Simulation summary

formula  symmetry  system  theory  remark  result  experiment
rutile ZnF2  P42/mnm  (001) surface, 6.3 Å film  PBE  -  EA 4.45 eV  -
InGa5P3As3  P31m  -  PBE  -  density 4.678 g cm⁻³; ⟨dNN⟩ 2.437 angstrom; a-axis lattice constant 6.955 angstrom; cell length c 6.620 angstrom; mean separation ⟨d⟩ between indium and its 4 closest neighbors 2.604 angstrom; mean separation ⟨d⟩ between gallium and its 4 closest neighbors 2.442 angstrom  -
Sn  P63/mmc  (0001) surface, 15.3 Å film, hydrogen-capped  PBE  doubtful  N(E) within ~0.2 eV of EF 0.024 states/eV per atom  -
SrPd₂As₂ (100)  P4/nmm, no. 129  4.5 Å thick layer  WC  doubtful: it includes the strain energy of another functional's geometry  surface energy per unit area 0.92 J m-2  -
Ti₂CN  Pmmn, no. 59  Pb_Ti (next to 2 C and 4 N), with 12.5% lead  r2SCAN  -  N(E) within ~0.4 eV of EF 0.350 states/eV per atom  -
LiSi₂N₃  -  (110) surface slab, around 9 Å in thickness, indices relative to the ordered structure's axes  r2SCAN  -  ionization potential (IP) 5.74 eV  -
Zn₂HfGeO₆  R3, no. 146  -  PBEsol  -  ε(0) 23.7  -
FePd  P63/mmc  (10-10) surface, 4.6 Å film  SevenNet-0 (machine-learned potential)  -  surface energy per unit area 1.40 J m-2  -
ThSiO4  -  (110) film, about 13 Å thick, with Se for the outermost O  LDA  -  ionization potential (IP) 5.66 eV  -
BiSbO₂Br₂  -  nanosheet  rSCAN  -  EA 4.96 eV  -
PdNb2S3Se3  Cm  sheet, 1 layer  PBE  -  N(E) within ~0.2 eV of EF 0.173 states/eV per atom  -
SC16 GaAs  Pa-3  (110) surface, 7.3 Å film  LDA  doubtful: the cells may differ in a second way, such as a distortion that only some of them made, so their differences needn't come from the stated change  surface energy per unit area 0.76 J m-2  GaAs (F-43m): surface energy 0.73 J/m² (single crystal, (110) face, indentation bend fracture)